Simulation summary

Compound & Space group & Case & Theory & Theoretical E_gap [eV] & experiment \\
\hline
MgSb4Sr4Zn & Cm, No. 8 & - & HSE06 hybrid DFT & 1.18 & - \\
(10-11) HfNiSi surface & R-3m, No. 166 & 10.5 Å thick film & HSE12s & 0.00 & - \\
Ga6P5Sb & Cm & (010) surface, 17.6 Å film & HISS & 1.18 & - \\
Ir5PtRh2 & C222, No. 21 & - & HSE06 hybrid DFT & 0.00 & - \\
AuNiSbSn & - & (11-20)-oriented slab, thickness t ≈ 10 Å (ordered-cell indices) & r2SCAN meta-GGA & 0.00 & - \\
Ir3Rh & Pm-3m & (111) surface, 17.6 Å film & HSE06 hybrid DFT & 0.00 & - \\
Ti3Al & Pmmn & - & r2SCAN meta-GGA & 0.00 & Ti3Al (P63/mmc): band gap = 0 eV (metallic, no gap) \\
Al2CoCu & Cmme, No. 67 & - & PBEsol+DMFT & 0.00 & - \\
(11-20) C4MoNb2W surface & P3m1, No. 156 & 4.4 Å thick film & r2SCAN meta-GGA & 0.00 & - \\
(101) CoPdZr4 surface & P4/mcc, No. 124 & 4.1 Å thick film & DFT (PBEsol) & 0.00 & - \\
(11-20) Cl6GeScTl surface & P312, No. 149 & 10.0 Å thick film & DFT (PBEsol) & 2.94 & - \\
Tl2RuCl2Br4 & C2/m & (110) surface, 17.0 Å film & HSE06 hybrid DFT & 1.17 & - \\
(101) AgSr2 surface & I4/mcm, No. 140 & 7.9 Å thick film & HSE06 hybrid DFT & 0.00 & - \\
(100) Cl2H2MnO surface & Pnma, No. 62 & 13.3 Å thick film & HSE12 & 5.23 & - \\
ZrTiVSe6 & Cm & - & vdW-DF2 & 0.00 & - \\
As2CuK2Rb3 & R-3m, No. 166 & - & HISS & 1.59 & - \\
(100) Ni8P surface & I4/mmm, No. 139 & 10.9 Å thick film & PBEsol+DMFT & 0.00 & - \\
AsO2 & Pnma & sheet, 2 layers & rev-vdW-DF2 & 3.14 & - \\
AsBi2La4N2 & C2/m, No. 12 & - & HSE06 hybrid DFT & 0.00 & - \\
AlCo3Hf2 & P6_3/mmc, No. 194 & - & DFT (PBEsol) & 0.00 & - \\
SSe5Sn5 & C2/m, No. 12 & - & MS-PBEl & 0.00 & - \\
(101) Cr2MoW3 surface & P4/mmm, No. 123 & 11.6 Å thick film & v2-sregTM & 0.00 & - \\
AgF4La & P4/mmm, No. 123 & - & HSE06 hybrid DFT & 4.90 & - \\
Al3Au2NiSc2Zr & - & (010)-oriented slab, thickness ≈ 12 Å, indexed as {10-10} in the underlying hexagonal cell, Hg substituted for the outermost Au & HSE06 hybrid DFT & 0.00 & - \\
Hf4NO & P2_1/c, No. 14 & - & DFT-LDA & 0.00 & - \\
Y6C2PS3 & C2/m & (010) surface, 11.3 Å film & r2SCAN meta-GGA & 0.00 & - \\
InNiO3 & R3c & - & EV93 & 0.00 & - \\
SrCa2In4O9 & R32 & - & r2SCAN meta-GGA & 2.19 & - \\
(100) Ag2Cl3Rb surface & Immm, No. 71 & 8.5 Å thick film & HSEsol & 3.12 & - \\
CoNi3Pt & I4mm, No. 107 & - & HSE06 hybrid DFT & 0.00 & - \\
(010) Au2PRbSe4 surface & I222, No. 23 & 4.0 Å thick film & HSE06 hybrid DFT & 2.94 & - \\
In5Ti2 & - & (100)-oriented slab, around 10 Å in thickness & TASK & 0.00 & - \\